MnNiSeTe in P3m1, P substituting for Te, 11.1% P / PBE / density of states N(E) averaged over approximately E_F ± 0.4 eV: 0.585 states/eV per atom / spin polarisation near the Fermi level: 16.06 % / total spin magnetic moment of the cell: 27.62 μB / maximum atom-resolved spin moment: 3.683 μB
Mo (molybdenum) in No. 229, substitutional Sn, 1 in 32 / PBEsol / density of states N(E) averaged over approximately E_F ± 0.4 eV: 0.609 states/eV per atom
Ti5Nb in No. 191 / PBE / density of states N(E) averaged over approximately E_F ± 0.4 eV: 1.338 states/eV per atom
ZrTi3N4 in No. 65, neutral N self-interstitial, 32-atom cell / PBE / density of states N(E) averaged over approximately E_F ± 0.4 eV: 0.385 states/eV per atom
La2Al3Ru in No. 166 / PBE / density of states N(E) averaged over approximately E_F ± 0.4 eV: 0.686 states/eV per atom / mixing enthalpy with respect to Fd-3m LaRu2 and Fd-3m LaAl2: -65.92 meV atom⁻¹
MnP-type PtGe in Pnma / WC / density of states N(E) averaged over approximately E_F ± 0.4 eV: 0.289 states/eV per atom
NbMoSe4, 2D slab / PBEsol / density of states N(E) averaged over approximately E_F ± 0.4 eV: 0.618 states/eV per atom
antiperovskite Mn3AlN / LDA / density of states N(E) averaged over approximately E_F ± 0.4 eV: 0.847 states/eV per atom / spin polarisation near the Fermi level: -15.52 % / maximum atom-resolved spin moment: 0.891 μB
1T-platinum ditelluride, Bi substitutional on Te, 1 in 18 / PBE+D3(BJ) / density of states N(E) averaged over approximately E_F ± 0.4 eV: 0.352 states/eV per atom
InLiO in P4/mmm / r2SCAN / density of states N(E) averaged over approximately E_F ± 0.4 eV: 0.138 states/eV per atom
NbWTeS3, sheet / PBEsol (remark: doubtful) / density of states N(E) averaged over approximately E_F ± 0.4 eV: 0.497 states/eV per atom
Sn2Si5 in No. 160, Sb substitutional on Sn (site 1 of 4), 1 in 12 / LDA / density of states N(E) averaged over approximately E_F ± 0.4 eV: 0.151 states/eV per atom
MoCrSi4 in No. 12 / r²SCAN+rVV10 / density of states N(E) averaged over approximately E_F ± 0.4 eV: 0.105 states/eV per atom
alpha-MoSi2 in I4/mmm / SCAN / density of states N(E) averaged over approximately E_F ± 0.4 eV: 0.094 states/eV per atom
ScCu2N2Cl in No. 187, Zr substitutional on Sc, 1 in 4 / r²SCAN+SOC / density of states N(E) averaged over approximately E_F ± 0.4 eV: 0.743 states/eV per atom
TiTaSi4 in No. 22 / PBE / density of states N(E) averaged over approximately E_F ± 0.4 eV: 0.286 states/eV per atom
PdNiSi2 in No. 31 / PBEsol / density of states N(E) averaged over approximately E_F ± 0.4 eV: 0.288 states/eV per atom
Ta2WMoC4 in No. 5, N substitutional on C (next to 2 Mo, 3 Ta and 1 W), 1 in 12 / r2SCAN / density of states N(E) averaged over approximately E_F ± 0.4 eV: 0.472 states/eV per atom
In2NAs in R3m, neutral As vacancy, 28-atom cell / PBE / density of states N(E) averaged over approximately E_F ± 0.4 eV: 0.143 states/eV per atom
Ti2SSe3 in No. 156, I substitutional on Se (site 2 of 3), 1 in 12 / r²SCAN+D3(BJ) / density of states N(E) averaged over approximately E_F ± 0.4 eV: 0.279 states/eV per atom
YInN2 in P4/mmm, neutral In interstitial, 32-atom cell / PBEsol / density of states N(E) averaged over approximately E_F ± 0.4 eV: 0.119 states/eV per atom
omega-phase titanium, neutral H interstitial, 36-atom cell / LDA / density of states N(E) averaged over approximately E_F ± 0.4 eV: 1.117 states/eV per atom
Li2CuSn in No. 216, Ni substitutional on Cu, 25% Ni / LDA (remark: doubtful) / density of states N(E) averaged over approximately E_F ± 0.4 eV: 0.334 states/eV per atom
ZrMoTe4 in No. 187, Br substitutional on Te (next to 3 Mo), 25% Br / rev-vdW-DF2 (remark: doubtful) / density of states N(E) averaged over approximately E_F ± 0.4 eV: 0.906 states/eV per atom